Calculated properties

* Pd6CuGa5 (P2/m): PET-MAD-S 1.6 (machine-learned potential) (remark: doubtful: it relaxed to a cell whose proportions differ from the given one's by over 8%) polycrystalline shear modulus in the Voigt-Reuss-Hill approximation 42.68 GPa, E_Hill 115.5 GPa, Poisson's ratio (Voigt–Reuss–Hill average) 0.353, longitudinal wave velocity of the polycrystalline aggregate 4.285 km/s, polycrystalline shear wave velocity 2.045 km/s, elastic-constant Debye temperature TD 282.4 K